Calculations on BiGeS<sub>4</sub> in #2 with DFT-r2SCAN yield a magnetization M of 0.00 Bohr magnetons per atom.
With DFT-r2SCAN, we obtain for NbCo in #166 (remark: the magnetic order is undecided) a magnetization M of 0.33 Bohr magnetons per atom.
Calculations on CuIr<sub>3</sub>O<sub>8</sub> in #71 with DFT-r2SCAN (remark: the magnetic order is undecided) yield a magnetization M of 0.19 Bohr magnetons per atom.
Calculations on Ni<sub>2</sub>MnGeO<sub>6</sub> in #33 with r2SCAN+U yield a magnetization M of 0.00 Bohr magnetons per atom.
With r2SCAN+rVV10, we obtain for ZnTiSb<sub>2</sub>O<sub>6</sub> in #146 a magnetization M of 0.00 Bohr magnetons per atom.
With r2SCAN+U, we obtain for MnFe<sub>6</sub>(PO<sub>4</sub>)<sub>8</sub> in #6 (remark: the magnetic order is undecided) a magnetization M of 0.07 Bohr magnetons per atom.
Calculations on CaCr<sub>6</sub>Sn in #148 with DFT-r2SCAN yield a magnetization M of 0.00 Bohr magnetons per atom.
Calculations on A15 V<sub>3</sub>Pt with DFT-r2SCAN yield a magnetization M of 0.00 Bohr magnetons per atom.
With DFT-r2SCAN, we obtain for Sr<sub>2</sub>TiSiO<sub>6</sub> in #123 a magnetization M of 0.00 Bohr magnetons per atom.
With DFT-r2SCAN, we obtain for Au6AlSi in C2/c a magnetization M of 0.00 Bohr magnetons per atom.
Calculations on Ag2ScRuO5 in P2/c with DFT-r2SCAN yield a magnetization M of 0.00 Bohr magnetons per atom.
Calculations on CsAgCuF<sub>5</sub> in #15 with r2SCAN+U+rVV10 yield a magnetization M of 0.00 Bohr magnetons per atom.
Calculations on CoF<sub>3</sub> in #12 with r2SCAN+U yield a magnetization M of 0.00 Bohr magnetons per atom.
With DFT-r2SCAN, we obtain for Cr<sub>6</sub>PdGa<sub>4</sub> in #36 a magnetization M of 0.00 Bohr magnetons per atom.
Calculations on Sc<sub>3</sub>Nb<sub>2</sub>Ge<sub>3</sub> in #193 with DFT-r2SCAN yield a magnetization M of 0.00 Bohr magnetons per atom.
With DFT-r2SCAN, we obtain for HfMnNiZn<sub>2</sub>Ge<sub>4</sub> in #115 a magnetization M of 0.18 Bohr magnetons per atom.
Calculations on Co<sub>2</sub>F<sub>7</sub> in #15 with r2SCAN+U (remark: the magnetic order is undecided) yield a magnetization M of 0.11 Bohr magnetons per atom.
Calculations on RbB2F7 in P1 with DFT-r2SCAN yield a magnetization M of 0.00 Bohr magnetons per atom.
Calculations on SrCuAsF<sub>7</sub> in #14 with DFT-r2SCAN (remark: the magnetic order is undecided) yield a magnetization M of 0.00 Bohr magnetons per atom.
With DFT-r2SCAN, we obtain for Hf5Au6In7 in P3m1 a magnetization M of 0.00 Bohr magnetons per atom.
With DFT-PBEsol, we obtain for Hf<sub>2</sub>ZrNi<sub>9</sub> in #164 a magnetization M of 0.00 Bohr magnetons per atom.
Calculations on TiMoSi<sub>2</sub> in #4 with DFT-r2SCAN yield a magnetization M of 0.00 Bohr magnetons per atom.
Calculations on Ag3InHfO5 in P31m with DFT-r2SCAN yield a magnetization M of 0.00 Bohr magnetons per atom.
Calculations on Hf<sub>2</sub>PNSe in #164 with r2SCAN+rVV10 yield a magnetization M of 0.00 Bohr magnetons per atom.